[r2SCAN+rVV10 shifted to the HSE06 gap] GdISe [No. 59]: refractive index along the a axis at 589 nm = 2.46, index of refraction for b-polarized light (589 nm) = 2.48, refractive index at 589 nm for light polarized along c = 2.33
[r2SCAN+rVV10 shifted to the HSE06 gap] CdCeCl₆ [No. 12]: index of refraction for b-polarized light (589 nm) = 1.97, refractive index (589 nm, 50° from c) = 2.06, n(589 nm) at 33° from the a axis = 2.09
[r2SCAN shifted to the HSE06 gap] TmSbO4 [P21/c]: n(589 nm) at 32° from the a axis = 1.94, refractive index (589 nm, 41° from c) = 1.97, index of refraction for b-polarized light (589 nm) = 1.98
[r2SCAN shifted to the HSE06 gap] LiCuF3 [Cc]: n(589 nm) at 6° from the a axis = 1.53, index of refraction at 589 nm almost perpendicular to the ab-plane = 1.58, index of refraction for b-polarized light (589 nm) = 1.58